Computed values

With r²SCAN, we obtain for cubic perovskite KNiF3 (Pm-3m) (-1.5% biaxial strain in the (001) plane) a highest zone-centre vibration of the computed cell of 558.3 cm⁻¹, a largest spin moment on one atom of 1.670 μB, an energy relative to the unstrained cell of 3.656 meV/atom and a mean in-plane stress, positive in tension of -3.159 GPa. Experimentally, unstrained KNiF3 (perovskite, Pm-3m) has an ordered moment of 2.2 μB (for Ni). With PET-MAD-S 1.6+D3(BJ) (machine-learned potential), we obtain for W2Se3Te (P-3m1, trigonal) a highest zone-centre vibration of the computed cell of 308.0 cm⁻¹ and an energy relative to the P3m1 order with 6% unlike pairs of -0.788 meV/atom. Calculations on TlMnO3 (R3c, rhombohedral) with PET-OMat-S (machine-learned potential) yield a highest zone-centre vibration of the computed cell of 502.1 cm⁻¹. With MACE-MPA-0 (machine-learned potential), we obtain for HfZr3O8 (C2/c) a highest zone-centre vibration of the computed cell of 682.6 cm⁻¹ and an energy relative to the P-4m2 order of -0.693 meV/atom. Calculations on WSO6 (P4mm, tetragonal) with PET-OMat-S (machine-learned potential) yield a highest zone-centre vibration of the computed cell of 1246 cm⁻¹. With PET-OMat-S (machine-learned potential), we obtain for α-gallium fluoride a highest zone-centre vibration of the computed cell of 620.7 cm⁻¹. With CHGNet 0.3.0 (machine-learned potential), we obtain for a free-standing 2D crystal of nickel(II) oxide a highest zone-centre vibration of the computed cell of 533.9 cm⁻¹. With PBE, we obtain for a free-standing 2D crystal of magnesium oxide a highest zone-centre vibration of the computed cell of 635.2 cm⁻¹. With EAM (force field), we obtain for iron (I4/mmm, tetragonal) (+2.4% biaxial strain in the (001) plane, other dimensions held) a highest zone-centre vibration of the computed cell of 235.5 cm⁻¹. With CHGNet 0.3.0 (machine-learned potential), we obtain for Sr3VO4 (Pm-3m) a highest zone-centre vibration of the computed cell of 386.6 cm⁻¹. With PBEsol, we obtain for a free-standing 2D crystal of cupric oxide (on the lattice of SnO) (remark: doubtful) a highest zone-centre vibration of the computed cell of 634.1 cm⁻¹. With PET-MAD-S 1.6 (machine-learned potential), we obtain for HfTaMoC3 (C2/c) a highest zone-centre vibration of the computed cell of 689.8 cm⁻¹ and an energy relative to the Imm2 order of 0.622 meV/atom. Calculations on rock-salt zinc oxide (Fm-3m, cubic) with CHGNet 0.3.0 (machine-learned potential) yield a highest zone-centre vibration of the computed cell of 436.6 cm⁻¹. Calculations on a free-standing 2D crystal of tantalum disulfide with PET-OMat-S (machine-learned potential) yield a highest zone-centre vibration of the computed cell of 364.7 cm⁻¹. With PBEsol, we obtain for stishovite (silica) (P42/mnm, tetragonal) a highest zone-centre vibration of the computed cell of 925.9 cm⁻¹. Calculations on rhombohedral bismuth with PW91 yield a highest zone-centre vibration of the computed cell of 100.2 cm⁻¹. With MACE-MPA-0 (machine-learned potential), we obtain for NaVO2 (C2/m, monoclinic) a highest zone-centre vibration of the computed cell of 548.0 cm⁻¹. Calculations on CuBrCl (Imm2) with LDA (remark: doubtful) yield a highest zone-centre vibration of the computed cell of 318.1 cm⁻¹. With GFN1-xTB (tight binding), we obtain for Al4PAs2Sb (Amm2, orthorhombic) a highest zone-centre vibration of the computed cell of 429.7 cm⁻¹ and an energy relative to the Pmm2 order of 4.204 meV/atom. With MACE-MPA-0 (machine-learned potential), we obtain for Cs2ZnSeSO6 (R-3m, rhombohedral) (R-3m order with 100% unlike pairs) a highest zone-centre vibration of the computed cell of 848.0 cm⁻¹ and an energy relative to the R3m order of 0.981 meV/atom. Calculations on ScTaAl2 (Pmn21, orthorhombic) with PET-OMat-S (machine-learned potential) yield a highest zone-centre vibration of the computed cell of 401.9 cm⁻¹. Calculations on Sr2ZrSnO6 (P4/mbm) with SevenNet-l3i5 (machine-learned potential) yield a highest zone-centre vibration of the computed cell of 779.7 cm⁻¹ and an energy relative to the I4/m order of 8.842 meV/atom. Calculations on Na2SrSiS4 (P-42c, tetragonal) with PET-MAD-S 1.6 (machine-learned potential) yield a highest zone-centre vibration of the computed cell of 525.1 cm⁻¹ and an energy relative to the I-42m order of 109.6 meV/atom. With PET-OMat-S (machine-learned potential), we obtain for RuPtAgAl (P-43m) a highest zone-centre vibration of the computed cell of 253.5 cm⁻¹ and an energy relative to the F-43m order of 12.42 meV/atom. With PET-OMat-S (machine-learned potential), we obtain for CuAuSb (P4/nmm, tetragonal) a highest zone-centre vibration of the computed cell of 158.6 cm⁻¹. Calculations on Nd2PtO4 (Fmmm, orthorhombic) with PET-OMat-S (machine-learned potential) yield a highest zone-centre vibration of the computed cell of 844.3 cm⁻¹. Calculations on aluminum tribromide (C2/m, monoclinic) with PBE+D3(BJ) yield a highest zone-centre vibration of the computed cell of 371.2 cm⁻¹. Calculations on MnSe (I-4m2) (-2.4% biaxial strain in the (110) plane) with PBE yield a highest zone-centre vibration of the computed cell of 218.9 cm⁻¹, a largest spin moment on one atom of 4.098 μB, an energy relative to the unstrained cell of 3.612 meV/atom and a mean in-plane stress, positive in tension of -0.955 GPa. Calculations on In2TeS (P21/m) with PET-MAD-S 1.6 (machine-learned potential) yield a highest zone-centre vibration of the computed cell of 294.1 cm⁻¹ and an energy relative to the Fmmm order of -4.408 meV/atom. With SevenNet-l3i5 (machine-learned potential), we obtain for MnFe2Al (I4/mmm, tetragonal) (+1.5% biaxial strain in the (100) plane, other dimensions held) a highest zone-centre vibration of the computed cell of 388.8 cm⁻¹, an energy relative to the unstrained cell of 6.536 meV/atom and a mean in-plane stress, positive in tension of 5.822 GPa. Calculations on titanium monosulfide (R-3m, rhombohedral) (on the lattice of MnS) with SevenNet-0 (machine-learned potential) yield a highest zone-centre vibration of the computed cell of 271.0 cm⁻¹. With PET-MAD-S 1.6 (machine-learned potential), we obtain for NaRb3H4 (Fmm2, orthorhombic) a highest zone-centre vibration of the computed cell of 779.5 cm⁻¹ and an energy relative to the Pmmm order of -9.169 meV/atom.